First-principles data

At the PBEsol level, AgCu2Al3 (P4/mmm) (at the lattice parameters of CoCu2Al3) shows an average distance from each atom to its closest neighbor of 2.494 angstrom and a ⟨d⟩ from the Ag site to its 8 NNs of 2.634 angstrom.